According to DFT (PBEsol), the band of the Si-O stretch of O bonded to C and Si (mixed with the symmetric Si-O stretch of O bonded to two Si; O-C stretch of CH3 bonded to O; 2 modes per cell) at the reacting site after the step O-H* + Si(nPr)(OMe)3 → O-Si(OMe)3* + C3H8 on SiO₂ (amorphous, surface OH: 4.1 nm⁻²) (1.5 nm² cell) (remark: one small patch, and a learned potential made the glass; the product may have lower forms) has a mean length of the bonds involved in the stretch of 1.639 Å.
According to r2SCAN+rVV10, the band of the symmetric N-H stretch of weakly hydrogen-bonded NH2 bonded to Si (one mode per cell) at the reacting site after the step N-H* + N-Hf(NH2)3* → (N)2Hf(NH2)2* + NH3 (earlier: HfCl4 binds at N-H and loses Cl as HCl, then NH3 replaces the grafted group's Cl with NH2, releasing HCl (three times)) on (0001) surface of β-Si₃N₄ bearing 6.0 NH₂ and 6.0 NH per square nanometer (1.5 nm² cell) (remark: the product may have lower forms) has a mean length of the bonds involved in the stretch of 1.010 Å, a longitudinal Cartesian force constant between the bonded atoms of 42.3 eV/Å² and a HB length (H...N) of 2.33 Å.